Simulation summary

Crystal  System  Method  Remark  Result
bare TiO$_2$(110) in the rutile structure  ordered monolayer of the phosphonic acid C12H11O3P (R-PO(OH)2 → RPO3H* + H*, R = biphenyl-4-yl, H* on a surface anion), 5.23 molecules/nm², 2 per cell  optB88-vdW on rev-vdW-DF2 geometries  this kind of calculation missed its lab check; sensitive to the slab's thickness; such changes were mostly too negative; not every molecule is bonded to the surface; protons moved, so the layer isn't quite the equation's product  coating-induced vacuum level shift without band bending -1.79 eV
m-ZrO$_2$($\bar{1}$11) (hydroxylated, 4.5 bridging OH per nm²)  ordered monolayer of the aminosilane C16H37NSi (O-H* + R-SiMe2(NMe2) → O-SiMe2R* + HNMe2, R = dodecyl), 2.25 molecules/nm², 1 per cell  optB88-vdW on rev-vdW-DF2 geometries  this kind of calculation missed its lab check; such changes were mostly too negative; includes a rearrangement of the surface  coating-induced vacuum level shift without band bending 0.14 eV
bare (110) surface of RuO$_2$  ordered monolayer of the amine C12H27N (R-NH2 → RNH2*, R = dodecyl), 2.55 molecules/nm², 1 per cell  optB88-vdW on rev-vdW-DF2 geometries  this kind of calculation missed its lab check; r2SCAN+rVV10's magnetism here may be an artefact; such changes were mostly too negative; noisy by about 0.05 eV; without spin, though the layer may be magnetic  work function shift relative to the uncoated surface -1.80 eV
bare (110) surface of RuAl  ordered monolayer of the alcohol C18H38O (R-OH → RO* + ½ H2, R = octadecyl), 3.99 molecules/nm², 1 per cell  rev-vdW-DF2  this kind of calculation missed its lab check; r2SCAN+rVV10's magnetism here may be an artefact; such changes were mostly too negative  work function shift relative to the uncoated surface -1.92 eV
Si(110) with a full monolayer of atomic H in atop positions  ordered monolayer of the alkene C8H8 (Si-H* + R-CH=CH2 → Si-CH2CH2R*, R = phenyl), 3.19 molecules/nm², 2 per cell  r2SCAN+rVV10 on rev-vdW-DF2 geometries  this kind of calculation missed its lab check; such changes were mostly too negative  coating-induced vacuum level shift without band bending -0.27 eV
clean Au(111) single-crystal surface  ordered monolayer of the phosphonic acid C11H25O4P (R-PO(OH)2 → RPO3H* + ½ H2, R = 11-hydroxyundecyl), 4.58 molecules/nm², 1 per cell  r2SCAN+rVV10 on rev-vdW-DF2 geometries  this kind of calculation missed its lab check; such changes were mostly too negative; without the herringbone reconstruction  work function shift relative to the uncoated surface -0.77 eV
bare SnO$_2$(110) in the rutile structure  ordered monolayer of the carboxylic acid C5H10O2 (R-COOH → RCOO* + H*, R = butyl, H* on a surface anion), 4.66 molecules/nm², 2 per cell  r2SCAN+rVV10 on rev-vdW-DF2 geometries  this kind of calculation missed its lab check; sensitive to the slab's thickness; such changes were mostly too negative; not every molecule is bonded to the surface; protons moved, so the layer isn't quite the equation's product  coating-induced vacuum level shift without band bending -2.19 eV
bare GaN(10-10)  ordered monolayer of the thiol C6H6S (R-SH → RS* + H*, R = phenyl, H* on a surface anion), 2.43 molecules per nm², 2 per cell  r2SCAN+rVV10 on rev-vdW-DF2 geometries  this kind of calculation missed its lab check; such changes were mostly too negative  coating-induced vacuum level shift without band bending -0.64 eV
bare TiC(100)  ordered monolayer of the thiol C8H18S (R-SH → RS* + ½ H2, R = octyl), 5.36 molecules per nm², 1 per cell  r2SCAN+rVV10 on rev-vdW-DF2 geometries  this kind of calculation missed its lab check; such changes were mostly too negative  work function shift relative to the uncoated surface -2.21 eV
clean Ni(111) single-crystal surface  ordered monolayer of the phosphonic acid C12H27O3P (R-PO(OH)2 → RPO3H* + ½ H2, R = dodecyl), 3.21 molecules/nm², 1 per cell  r2SCAN+rVV10 on rev-vdW-DF2 geometries  this kind of calculation missed its lab check; such changes were mostly too negative  work function shift relative to the uncoated surface -0.91 eV
clean Pd(111) single-crystal surface  ordered monolayer of the thiol C8H18S (R-SH → RS* + ½ H2, R = octyl), 3.81 molecules/nm², 1 per cell  BEEF-vdW on rev-vdW-DF2 geometries  this kind of calculation missed its lab check; r2SCAN+rVV10's magnetism here may be an artefact; such changes were mostly too negative  work function shift relative to the uncoated surface -1.42 eV
bare Ta(110)  ordered monolayer of the amine C8H19N (R-NH2 → RNH2*, R = octyl), 3.72 molecules per nm², 2 per cell  rev-vdW-DF2  this kind of calculation missed its lab check; such changes were mostly too negative  work function shift relative to the uncoated surface -2.55 eV
bare WC(0001), ending in W  ordered monolayer of the phosphonic acid C10H6F17O3P (R-PO(OH)2 → RPO3H* + ½ H2, R = 1H,1H,2H,2H-perfluorodecyl), 3.42 molecules per nm², 1 per cell  r2SCAN+rVV10 on rev-vdW-DF2 geometries  this kind of calculation missed its lab check; such changes were mostly too negative  work function shift relative to the uncoated surface -0.89 eV
clean Al(111) single-crystal surface  ordered monolayer of the alkyne C20H38 (R-C≡CH → RCC* + ½ H2, R = octadecyl), 4.15 molecules/nm², 2 per cell  rev-vdW-DF2  this kind of calculation missed its lab check; such changes were mostly too negative; a thicker slab binds a little more weakly  work function shift relative to the uncoated surface -1.04 eV
bare Rh(111)  ordered monolayer of the sulfonic acid C18H38O3S (R-SO3H → RSO3* + ½ H2, R = octadecyl), 3.22 molecules per nm², 1 per cell  optB88-vdW on rev-vdW-DF2 geometries  this kind of calculation missed its lab check; such changes were mostly too negative; noisy by about 0.05 eV  work function shift relative to the uncoated surface -0.20 eV
bare Pt(111)  ordered monolayer of the amine C18H39N (R-NH2 → RNH2*, R = octadecyl), 5 molecules per nm², 1 per cell  optB88-vdW on rev-vdW-DF2 geometries  this kind of calculation missed its lab check; such changes were mostly too negative; noisy by about 0.05 eV  work function shift relative to the uncoated surface -3.66 eV
pristine α-Al$_2$O$_3$(1$\bar{1}$02)  ordered monolayer of the thiol C6H6S (R-SH → RS* + H*, R = phenyl, H* on a surface anion), 4.11 molecules/nm², 2 per cell  BEEF-vdW on rev-vdW-DF2 geometries  this kind of calculation missed its lab check; such changes were mostly too negative  coating-induced vacuum level shift without band bending 0.43 eV
bare tetragonal SrTiO3(001), SrO-ended  ordered monolayer of the phosphonic acid C8H19O3P (R-PO(OH)2 → RPO3H* + H*, R = octyl, H* on a surface anion), 2.2 molecules/nm², 2 per cell  rev-vdW-DF2  this kind of calculation missed its lab check; such changes were mostly too negative; protons moved, so the layer isn't quite the equation's product; includes a rearrangement of the surface  coating-induced vacuum level shift without band bending 2.06 eV
bare hexagonal La2O3(0001)  ordered monolayer of the thiol C10H5F17S (R-SH → RS* + H*, R = 1H,1H,2H,2H-perfluorodecyl, H* on a surface anion), 3.74 molecules per nm², 2 per cell  optB88-vdW on rev-vdW-DF2 geometries  this kind of calculation missed its lab check; such changes were mostly too negative; includes a rearrangement of the surface  coating-induced vacuum level shift without band bending 1.34 eV
bare (110) surface of NiAl  ordered monolayer of the thiol C12H23F3S (R-SH → RS* + ½ H2, R = 12,12,12-trifluorododecyl), 4.33 molecules/nm², 1 per cell  BEEF-vdW on rev-vdW-DF2 geometries  this kind of calculation missed its lab check; such changes were mostly too negative  work function shift relative to the uncoated surface -0.10 eV
bare (10$\bar{1}$0) surface of AlN  ordered monolayer of the sulfonic acid C18H38O3S (R-SO3H → RSO3* + H*, R = octadecyl, H* on a surface anion), 3.24 molecules/nm², 1 per cell  optB88-vdW on rev-vdW-DF2 geometries  this kind of calculation missed its lab check; such changes were mostly too negative  coating-induced vacuum level shift without band bending -0.74 eV
clean W(110) single-crystal surface  ordered monolayer of the thiol C18H38S (R-SH → RS* + ½ H2, R = octadecyl), 3.54 molecules/nm², 1 per cell  optB88-vdW on rev-vdW-DF2 geometries  this kind of calculation missed its lab check; such changes were mostly too negative; noisy by about 0.05 eV  work function shift relative to the uncoated surface -2.07 eV
bare GeO$_2$(110) in the rutile structure  ordered monolayer of the carboxylic acid C5H10O2 (R-COOH → RCOO* + H*, R = butyl, H* on a surface anion), 3.74 molecules/nm², 2 per cell  BEEF-vdW on rev-vdW-DF2 geometries  this kind of calculation missed its lab check; sensitive to the slab's thickness; such changes were mostly too negative  coating-induced vacuum level shift without band bending -2.35 eV
bare Ti(0001)  ordered monolayer of the thiol C4H10S (R-SH → RS* + ½ H2, R = butyl), 5.39 molecules per nm², 2 per cell  r2SCAN+rVV10 on rev-vdW-DF2 geometries  this kind of calculation missed its lab check; r2SCAN+rVV10's magnetism here may be an artefact; such changes were mostly too negative; without spin, though the layer may be magnetic  work function shift relative to the uncoated surface -2.36 eV